Calculated properties

Formula & Symmetry & Case & Method & Remark & Result \\
\hline
bare TiN(100) slab & - & (diethylamino)trimethylsilane adsorbed, lateral cell area 1.16 nm², under 10 Pa of gas & transition-state theory on optB88-vdW//r2SCAN+rVV10 & not checked against measurements & lg θ$_{eq}$ for molecular adsorption at 250 °C, with no reactions considered -6.4 \\
Si–O bond cleavage in SiF$_3$-OSiH$_3$ (SiO$_2$ cluster model) by HF with H$_3$PO$_4$ in aqueous solution & - & with 3 extra water molecules treated explicitly, 1 mol L⁻¹ preassembled etchant, via an associative pathway & LC-ωPBE-D3(BJ)/SMD//B3LYP-D4 & this method missed its lab check & Gibbs free energy of association of the separated reactants into the reactant complex at 25 °C 37.3 kJ mol⁻¹; Gibbs free energy difference ΔG at 25 °C of transition state 1 (Si-F formation accompanied by H transfer) with respect to the sum of the isolated reactants 38.0 kJ mol⁻¹; ΔG of the first intermediate (adduct) vs. separated reactants at 25 °C 5.5 kJ mol⁻¹; G$_{rel}$(TS2) at 25 °C (Si–O bond making, isolated reactants = 0) 35.7 kJ mol⁻¹; second-intermediate free energy referenced to the free reactants (adduct, 25 °C) 14.4 kJ mol⁻¹; relative free energy ΔG of the adduct INT3 at 25 °C with the separated reactants as reference 3.4 kJ mol⁻¹ \\
C adatom on free-standing monolayer 2H-WS$_2$ & - & - & HSE06 & the same atoms are lower as another defect; such sites, shapes and spins missed their lab check & C atom height h relative to the outer atomic plane of the sheet at charge -1 1.68 angstrom; net Bader charge of C in the -1 charge state -0.36 e \\
O vacancy with added NH near the a-HfO$_2$/a-In$_2$O$_3$ interface & - & 1.3 angstroms inside the In$_2$O$_3$ (amorphous) from interface 1 & HISS & one site in one model; a nearby site is lower; a lower state of another sort isn't counted; a lower structure may be missing; not checked against measurements & energy released on capture of a gas-phase NH radical (E$_F$ = E$_{VBM}$ + E$_g$ in amorphous In$_2$O$_3$) 2.71 eV \\
a-SiO$_2$ with a surface OH coverage of 4.1 per nm² & - & reaction [C4H7O2]* + Ru(tmm)(CO)3 → [C4H7O2]Ru(tmm)(CO)2* + CO (Ru(tmm)(CO)3 = tricarbonyl(trimethylenemethane)ruthenium) at a full inhibitor layer of butanoic acid (bound by nPrCOOH + OH* → C4H7O2* + H2O; 3.4 per nm²), 1.45 nm² supercell & r2SCAN+rVV10 & not checked against measurements; one patch of a glass that a learned potential made; the slab has a lower form & E(adsorbed products) − E(separated reactants) 0.88 eV; overall reaction energy, separated reactants to separated products 1.09 eV \\
Sc-doped wurtzite GaN with Sc on 8.33% of cation sites & - & (0001) film, +3% biaxial strain, one Ga$_{44}$Sc$_4$N$_{48}$ SQS, lowest-barrier unconstrained switching path found, 48 f.u. & r2SCAN+rVV10 & - & transition-state volume per cation 24.30 Å^3; c/a at the transition state 1.559; calculated bandgap energy (at the transition state) 1.97 eV \\
the gas-phase dissociative ionization e⁻ + AlMe2(OMe) → AlMe(OMe)⁺ + CH3 + 2 e⁻ & - & - & ωB97M-V//ωB97X-D3(BJ) & not checked against measurements & E$_{th}$ (thermochemical, 0 K) 9.87 eV \\
gallium(III) arsenide & #216 & magnesium on the gallium sublattice at the Ga-core 90° Shockley partial dislocation, Burgers vector 1/6⟨112⟩, line along ⟨110⟩, glide plane (111), core structure: glide set, with the double-period reconstruction, one defect per 16.0 Å of line & r2SCAN & - & d$_{NN}$(Mg), bulk, q = -1 2.54 angstrom; Löwdin charge of Mg in the bulk, charge state -1 1.43 e \\
Si3N4 & - & recoiling N atom, β-Si3N4 structure, on a threefold axis, bonded to 3 Si, 182-atom cell at 0 K, kicked about 3° off the line of one of its bonds, away from that neighbour, 58° from pointing at a bonded neighbour, 92° from the c axis, on a line that passes 1.2 Å from the N atom 2.5 Å ahead & r2SCAN molecular dynamics & not checked against measurements; from the kinematics of one head-on collision with a free atom & minimum xenon ion kinetic energy to reach the recoil threshold for any stable defect 47.1 eV; E$_{min}$ of electrons to transfer E$_d$ (any surviving defect) 95.7 keV \\
HfCl4 adsorbed on 4H-SiC(000-1), with one H on each top C atom & - & coverage 1.02 per nm², intact & RPBE-D3//r2SCAN+rVV10 & not checked against measurements & adsorbate binding energy E$_b$ (more negative = stronger binding) -0.47 eV \\
interstitial O at the coincidence interface of RuAl(110) with Ta-terminated WC-type TaN(0001) & - & one solute atom per 1.51 nm², matched at 6:10 surface cells, rotated by 24.7°, TaN strained by 1.6% and -0.5% & PBEsol & the same calculation in r2SCAN missed its lab check; an idealized interface, with no sites tried inside the TaN; the conductor would break within itself first & change in ideal work of separation per segregant atom, Rice-Wang thermodynamic model, segregant on the TaN fracture surface (negative if embrittling) -2.89 eV \\
chlorine-passivated Si(100)-2×1 surface with one chlorine atom on each dimer atom & - & etch step (*Si)2(*SiCl)CCl + HCl(g) → (*Si)(*SiCl)CHCl + *SiCl (HCl breaking the C-Si back bond; C in place of the reacting Si atom), 1.18 nm² surface cell & HSE06-D3(BJ)//r2SCAN+rVV10 & not checked against measurements & pre-reaction adsorption energy (negative = favorable) -0.17 eV; E(product) − E(separated reactants) -0.28 eV \\